First-principles data

At the PBEsol level, ordered InAs0.75Sb0.25 (space group Amm2, no. 38) ((001) in-plane biaxial strain of -4.5%, no out-of-plane cell relaxation) shows a mean nearest-neighbour distance of 2.583 Å, a distance from arsenic to the closest atom in its first coordination shell of 2.553 Å and a first-shell As bond distance (max.) of 2.599 Å.
According to PBE, GeC4Si3 (space group P3m1) (at 10 GPa) has an orientationally averaged effective hole mass (harmonic average) of 0.637 m_e.
At the WC level, Hf1 Nb1 O8 Zr2 (space group Pmm2, no. 25) ((001) in-plane biaxial strain of +2.4%) (remark: doubtful: the average over energy may be far from the value at the Fermi level itself, and can even change the other way) shows an electronic density of states near the Fermi level (within about 0.4 eV) of 0.251 states/eV per atom.
At the r2SCAN level, ordered Zr0.5Ti0.5N (space group P4/mmm, no. 123) shows an electronic density of states near the Fermi level (within about 0.2 eV) of 0.413 states/eV per atom and a Fermi velocity averaged over the Fermi surface of 7.396 10⁵ m/s.